First-principles data

BaCaAsI (Pmm2) by r²SCAN => energy of formation -1.41 eV per atom